Q: What does r²SCAN give for SrNi6Si4 in P-6m2?
A: The ħω_p is 3.34 eV, the RMS Fermi velocity is 3.43 ×10⁵ m/s, the electrical resistivity times electron MFP is 16.3 ×10⁻¹⁶ Ω m², the ω_p,min is 2.65 eV, the maximum Drude plasma frequency is 4.41 eV and the ρ × λ (best axis) is 9.88 ×10⁻¹⁶ Ω m².

Task: estimate the r²SCAN result for Pd2MoGe3 in Pmc21.
Answer: ħω_p 3.21 eV, RMS Fermi velocity 4.64 ×10⁵ m/s, electrical resistivity times electron MFP 24.3 ×10⁻¹⁶ Ω m², ω_p,min 2.21 eV, maximum Drude plasma frequency 3.82 eV and ρ × λ (best axis) 18.9 ×10⁻¹⁶ Ω m²

Q: What does r²SCAN give for In2Ti6CO in Fm-3m?
A: The ħω_p is 1.04 eV, the RMS Fermi velocity is 1.21 ×10⁵ m/s and the electrical resistivity times electron MFP is 60.4 ×10⁻¹⁶ Ω m².

Task: estimate the r²SCAN result for Ta3LaBa4O12 in Im-3m.
Answer: ħω_p 2.99 eV, RMS Fermi velocity 4.28 ×10⁵ m/s and electrical resistivity times electron MFP 24.0 ×10⁻¹⁶ Ω m²

Task: estimate the r²SCAN result for MoNb3Ta in Cm.
Answer: ħω_p 6.43 eV, RMS Fermi velocity 5.13 ×10⁵ m/s, electrical resistivity times electron MFP 6.77 ×10⁻¹⁶ Ω m², ω_p,min 5.86 eV, maximum Drude plasma frequency 6.98 eV and ρ × λ (best axis) 6.04 ×10⁻¹⁶ Ω m²

Q: What does r²SCAN give for AlRuCoSc in F-43m?
A: The ħω_p is 3.53 eV, the RMS Fermi velocity is 2.72 ×10⁵ m/s and the electrical resistivity times electron MFP is 11.5 ×10⁻¹⁶ Ω m².

Q: What does r²SCAN give for NiTi3 in Cmcm?
A: The ħω_p is 2.87 eV, the RMS Fermi velocity is 2.44 ×10⁵ m/s, the electrical resistivity times electron MFP is 15.8 ×10⁻¹⁶ Ω m², the ω_p,min is 2.34 eV, the maximum Drude plasma frequency is 3.11 eV and the ρ × λ (best axis) is 13.1 ×10⁻¹⁶ Ω m².

Task: estimate the r2SCAN+rVV10 result for Sc5MgSe8 in F-43m.
Answer: ħω_p 1.89 eV, RMS Fermi velocity 2.93 ×10⁵ m/s and electrical resistivity times electron MFP 41.0 ×10⁻¹⁶ Ω m²

Task: estimate the r²SCAN result for Au3Pd2Ti in P21/m.
Answer: ħω_p 2.91 eV, RMS Fermi velocity 3.38 ×10⁵ m/s, electrical resistivity times electron MFP 21.8 ×10⁻¹⁶ Ω m², ω_p,min 2.46 eV, maximum Drude plasma frequency 3.36 eV and ρ × λ (best axis) 14.9 ×10⁻¹⁶ Ω m²

Q: What does r²SCAN give for IrRhCaSi2 in I-4m2?
A: The ħω_p is 4.58 eV, the RMS Fermi velocity is 7.21 ×10⁵ m/s, the electrical resistivity times electron MFP is 17.1 ×10⁻¹⁶ Ω m², the ω_p,min is 4.17 eV, the maximum Drude plasma frequency is 5.32 eV and the ρ × λ (best axis) is 13.7 ×10⁻¹⁶ Ω m².

Q: What does r²SCAN give for AuCa2GeSi2 in Fmmm?
A: The ħω_p is 2.07 eV, the RMS Fermi velocity is 5.59 ×10⁵ m/s, the electrical resistivity times electron MFP is 65.4 ×10⁻¹⁶ Ω m², the ω_p,min is 1.66 eV, the maximum Drude plasma frequency is 2.52 eV and the ρ × λ (best axis) is 45.8 ×10⁻¹⁶ Ω m².

Q: What does r2SCAN+U+rVV10 give for Rb3Cu2MnBr8 in P-3m1?
A: The ħω_p is 0.64 eV, the RMS Fermi velocity is 1.38 ×10⁵ m/s, the electrical resistivity times electron MFP is 182 ×10⁻¹⁶ Ω m², the ω_p,min is 0.09 eV, the maximum Drude plasma frequency is 0.78 eV and the ρ × λ (best axis) is 122 ×10⁻¹⁶ Ω m².

Q: What does r²SCAN give for Cu4Sr3Ge4 in Immm?
A: The ħω_p is 3.89 eV, the RMS Fermi velocity is 5.50 ×10⁵ m/s, the electrical resistivity times electron MFP is 18.4 ×10⁻¹⁶ Ω m², the ω_p,min is 3.19 eV, the maximum Drude plasma frequency is 4.39 eV and the ρ × λ (best axis) is 14.9 ×10⁻¹⁶ Ω m².

Task: estimate the r2SCAN+rVV10 result for AgSbTe in C2/m.
Answer: ħω_p 4.35 eV, RMS Fermi velocity 7.70 ×10⁵ m/s, electrical resistivity times electron MFP 22.1 ×10⁻¹⁶ Ω m², ω_p,min 2.84 eV, maximum Drude plasma frequency 5.03 eV and ρ × λ (best axis) 17.9 ×10⁻¹⁶ Ω m²

Task: estimate the r²SCAN result for Al2Pd2ZrMg in P-3m1.
Answer: ħω_p 5.05 eV, RMS Fermi velocity 5.43 ×10⁵ m/s, electrical resistivity times electron MFP 11.1 ×10⁻¹⁶ Ω m², ω_p,min 4.74 eV, maximum Drude plasma frequency 5.61 eV and ρ × λ (best axis) 9.31 ×10⁻¹⁶ Ω m²

Task: estimate the r²SCAN result for Al2NbTi in I-4m2.
Answer: ħω_p 3.95 eV, RMS Fermi velocity 3.82 ×10⁵ m/s, electrical resistivity times electron MFP 13.4 ×10⁻¹⁶ Ω m², ω_p,min 3.63 eV, maximum Drude plasma frequency 4.51 eV and ρ × λ (best axis) 10.9 ×10⁻¹⁶ Ω m²

Q: What does r²SCAN give for Ga3Hf4 in P6/mmm?
A: The ħω_p is 3.87 eV, the RMS Fermi velocity is 6.23 ×10⁵ m/s, the electrical resistivity times electron MFP is 21.6 ×10⁻¹⁶ Ω m², the ω_p,min is 3.00 eV, the maximum Drude plasma frequency is 5.20 eV and the ρ × λ (best axis) is 11.8 ×10⁻¹⁶ Ω m².

Q: What does r²SCAN give for Sc5PTe4 in R-3m?
A: The ħω_p is 3.03 eV, the RMS Fermi velocity is 3.70 ×10⁵ m/s, the electrical resistivity times electron MFP is 22.1 ×10⁻¹⁶ Ω m², the ω_p,min is 2.34 eV, the maximum Drude plasma frequency is 3.33 eV and the ρ × λ (best axis) is 19.0 ×10⁻¹⁶ Ω m².

Task: estimate the r²SCAN result for InAu5Mg6 in Immm.
Answer: ħω_p 7.59 eV, RMS Fermi velocity 12.2 ×10⁵ m/s, electrical resistivity times electron MFP 10.7 ×10⁻¹⁶ Ω m², ω_p,min 7.14 eV, maximum Drude plasma frequency 7.94 eV and ρ × λ (best axis) 9.70 ×10⁻¹⁶ Ω m²

Q: What does r²SCAN give for Zn7GaAl4 in P-3m1?
A: The ħω_p is 9.53 eV, the RMS Fermi velocity is 13.7 ×10⁵ m/s, the electrical resistivity times electron MFP is 7.87 ×10⁻¹⁶ Ω m², the ω_p,min is 9.16 eV, the maximum Drude plasma frequency is 9.70 eV and the ρ × λ (best axis) is 7.47 ×10⁻¹⁶ Ω m².

Task: estimate the r²SCAN result for Pd3NiTi2HfAs4 in Pm.
Answer: ħω_p 1.00 eV, RMS Fermi velocity 2.24 ×10⁵ m/s, electrical resistivity times electron MFP 116 ×10⁻¹⁶ Ω m², ω_p,min 0.80 eV, maximum Drude plasma frequency 1.11 eV and ρ × λ (best axis) 87.0 ×10⁻¹⁶ Ω m²

Task: estimate the r²SCAN result for VRh3Ga2 in P4/mmm.
Answer: ħω_p 3.49 eV, RMS Fermi velocity 4.36 ×10⁵ m/s, electrical resistivity times electron MFP 19.5 ×10⁻¹⁶ Ω m², ω_p,min 3.47 eV, maximum Drude plasma frequency 3.54 eV and ρ × λ (best axis) 19.0 ×10⁻¹⁶ Ω m²

Task: estimate the r²SCAN result for SnAl2Ag8 in C2/m.
Answer: ħω_p 6.94 eV, RMS Fermi velocity 11.1 ×10⁵ m/s, electrical resistivity times electron MFP 11.7 ×10⁻¹⁶ Ω m², ω_p,min 6.82 eV, maximum Drude plasma frequency 7.14 eV and ρ × λ (best axis) 11.2 ×10⁻¹⁶ Ω m²

Q: What does r²SCAN give for Co4NbSc3 in I4/mmm?
A: The ħω_p is 3.72 eV, the RMS Fermi velocity is 4.62 ×10⁵ m/s, the electrical resistivity times electron MFP is 17.1 ×10⁻¹⁶ Ω m², the ω_p,min is 3.51 eV, the maximum Drude plasma frequency is 3.82 eV and the ρ × λ (best axis) is 15.7 ×10⁻¹⁶ Ω m².

Task: estimate the r²SCAN result for Sr2Au4Ga3Sb in P-4m2.
Answer: ħω_p 4.63 eV, RMS Fermi velocity 6.33 ×10⁵ m/s, electrical resistivity times electron MFP 15.7 ×10⁻¹⁶ Ω m², ω_p,min 2.95 eV, maximum Drude plasma frequency 5.27 eV and ρ × λ (best axis) 12.0 ×10⁻¹⁶ Ω m²

Task: estimate the r²SCAN result for Ca3MgIn2 in P4/mmm.
Answer: ħω_p 5.14 eV, RMS Fermi velocity 7.44 ×10⁵ m/s, electrical resistivity times electron MFP 14.6 ×10⁻¹⁶ Ω m², ω_p,min 5.09 eV, maximum Drude plasma frequency 5.16 eV and ρ × λ (best axis) 14.5 ×10⁻¹⁶ Ω m²

Q: What does r²SCAN give for Sc3Y13 in Amm2?
A: The ħω_p is 2.27 eV, the RMS Fermi velocity is 2.73 ×10⁵ m/s, the electrical resistivity times electron MFP is 28.0 ×10⁻¹⁶ Ω m², the ω_p,min is 2.15 eV, the maximum Drude plasma frequency is 2.48 eV and the ρ × λ (best axis) is 23.2 ×10⁻¹⁶ Ω m².

Task: estimate the r²SCAN result for NbTa3Ca3N8 in R-3m.
Answer: ħω_p 3.69 eV, RMS Fermi velocity 5.58 ×10⁵ m/s, electrical resistivity times electron MFP 20.7 ×10⁻¹⁶ Ω m², ω_p,min 3.02 eV, maximum Drude plasma frequency 3.99 eV and ρ × λ (best axis) 18.3 ×10⁻¹⁶ Ω m²

Q: What does r²SCAN give for SnFe2Sb2 in C2/c?
A: The ħω_p is 2.21 eV, the RMS Fermi velocity is 2.57 ×10⁵ m/s, the electrical resistivity times electron MFP is 28.7 ×10⁻¹⁶ Ω m², the ω_p,min is 1.93 eV, the maximum Drude plasma frequency is 2.40 eV and the ρ × λ (best axis) is 24.6 ×10⁻¹⁶ Ω m².

Q: What does r²SCAN give for Rh3Zn2Si2 in R-3m?
A: The ħω_p is 5.62 eV, the RMS Fermi velocity is 6.15 ×10⁵ m/s, the electrical resistivity times electron MFP is 10.9 ×10⁻¹⁶ Ω m², the ω_p,min is 4.43 eV, the maximum Drude plasma frequency is 6.13 eV and the ρ × λ (best axis) is 8.87 ×10⁻¹⁶ Ω m².

Task: estimate the r²SCAN result for Pd2TbSi in Pnma.
Answer: ħω_p 2.39 eV, RMS Fermi velocity 3.35 ×10⁵ m/s, electrical resistivity times electron MFP 31.0 ×10⁻¹⁶ Ω m², ω_p,min 1.84 eV, maximum Drude plasma frequency 2.82 eV and ρ × λ (best axis) 23.0 ×10⁻¹⁶ Ω m²

Q: What does r²SCAN give for Nb4Co2In5 in P2/m?
A: The ħω_p is 1.89 eV, the RMS Fermi velocity is 2.78 ×10⁵ m/s, the electrical resistivity times electron MFP is 45.9 ×10⁻¹⁶ Ω m², the ω_p,min is 1.75 eV, the maximum Drude plasma frequency is 2.12 eV and the ρ × λ (best axis) is 35.5 ×10⁻¹⁶ Ω m².